DFT results

Calculations on the recoil ejection of SiBr from the surface of clean Si(100)-p(2×2) buckled-dimer surface after addition of 0.8 HBr per nm² (one run with SiBr recoiling as a unit at an initial 17.86 eV along the outward normal, bound to the surface by 3 Si–Si bonds, its Si starting 2.09 Å below the uppermost atom, 1.18 nm² supercell at 0 K) with r2SCAN molecular dynamics yield a kinetic energy of SiBr along the surface normal at t = 74.77 fs of 8.71 eV, a kinetic energy of SiBr along the surface normal at t = 89.33 fs of 7.95 eV, a kinetic energy of SiBr along the surface normal at t = 102.41 fs of 7.49 eV and a kinetic energy of SiBr along the surface normal at t = 115.61 fs of 7.17 eV.